Simulation summary

## triclinic Br3Cl2O4Y [#2]
r2SCAN+rVV10 results
density: 3.80 g/cm³
cohesive energy: 3.12 eV/atom

## rhombohedral ordered K0.5Na0.5NbO3 [#146]
r2SCAN+rVV10 results
density: 4.55 g/cm³
energy above competing phases: 16 meV/atom
cohesive energy: 6.06 eV/atom
measured: K0.5Na0.5NbO3 (alloy, monoclinic perovskite): density 4.54 g/cm³ (ceramic, X-ray density, X-ray diffraction)

## monoclinic mercury niobium chloride Hg2NbCl7 [#8]
r2SCAN+rVV10 results
density: 4.61 g/cm³
energy above competing phases: 46 meV/atom
cohesive energy: 2.94 eV/atom

## SrRuBH [P4/nmm]
r²SCAN results
density: 5.06 g/cm³
energy above competing phases: 5 meV/atom
cohesive energy: 4.65 eV/atom
states at Fermi level: 0.28 per eV per atom

## tetragonal Na2Pd intermetallic [#139], without spin polarization
r²SCAN results
density: 3.61 g/cm³
cohesive energy: 2.09 eV/atom
states at Fermi level: 0.293 per eV per atom

## Mg5HgGa3Al [R3m]
r²SCAN results
density: 4.84 g/cm³
energy above competing phases: 80 meV/atom
cohesive energy: 2.21 eV/atom
states at Fermi level: 0.32 per eV per atom

## tetragonal calcium lanthanum tin hydride CaLaSnH [#129]
r²SCAN results
density: 5.01 g/cm³
energy above competing phases: 86 meV/atom
cohesive energy: 3.64 eV/atom
states at Fermi level: 0.06 per eV per atom

## hexagonal gold scandium indium oxide Au3Sc2InO6 [#193]
r2SCAN+rVV10 results
density: 8.82 g/cm³
energy above competing phases: 55 meV/atom
cohesive energy: 5.32 eV/atom

## tetragonal lanthanum thorium palladium silicide LaThPd2Si6 [#99]
r²SCAN results
density: 6.90 g/cm³
energy above competing phases: 30 meV/atom
cohesive energy: 5.29 eV/atom
states at Fermi level: 0.24 per eV per atom

## trigonal InMgSe3Si [#162]
r2SCAN+rVV10 results
density: 4.33 g/cm³
cohesive energy: 3.66 eV/atom

## orthorhombic potassium tantalum nitride KTaN2 [#33]
r²SCAN results
density: 5.56 g/cm³
energy above competing phases: -244 meV/atom
cohesive energy: 5.72 eV/atom

## SrI2 [Pnma]
r2SCAN+rVV10 results
density: 4.11 g/cm³
energy above competing phases: 23 meV/atom
cohesive energy: 3.54 eV/atom
measured: SrI2 (Pbca): density 4549 kg/m³ (298 K), cohesive energy 3.23 eV per atom (heats of formation)